Computed values

| Crystal | Space group | Theory | Remark | Formation enthalpy [eV/atom] |
|---|---|---|---|---|
| HfWNbC3 | I4mm | r²SCAN | - | -0.53 |
| K5AuI4 | C2/m, No. 12 | PET-OMAD-S (machine-learned potential) | - | -1.27 |
| Nb2WVC4 | P3m1, No. 156 | LDA | - | -0.17 |
| InAl4N5 | I-4, No. 82 | LDA | - | -1.39 |
| Ga4Se2TeS3 | P1, No. 1 | r²SCAN | - | -0.68 |
| CoRu3Sn8 | P422, No. 89 | GGA-PBEsol | - | -0.18 |
| Ti2S2SeTe | P3m1, No. 156 | HSE06 | doubtful: it includes the strain energy of another functional's geometry | -1.24 |
| C2GeSi | P3m1, No. 156 | LDA | - | 0.67 |
| PtAgCu | P3m1, No. 156 | SevenNet-l3i5 (machine-learned potential) | - | 0.01 |
| CsSnP | R3m, No. 160 | RPA@r2SCAN | - | -0.42 |
| Ba2CaSr3F6 | C2/m, No. 12 | r²SCAN | - | -3.06 |
| Zn2SnTe4 | I-4, No. 82 | SevenNet-l3i5+D3(BJ) (machine-learned potential) | - | -0.28 |
| NbRuNiAl | P4mm, No. 99 | MACE-MPA-0 (machine-learned potential) | - | -0.44 |
| MgBeZn4S6 | P3m1, No. 156 | PET-OMat-S (machine-learned potential) | - | -0.92 |
| ZnBiAsSe | R3m, No. 160 | PET-OMat-S (machine-learned potential) | - | -0.25 |
| Y4InAl2N7 | R3m, No. 160 | r²SCAN | - | -1.34 |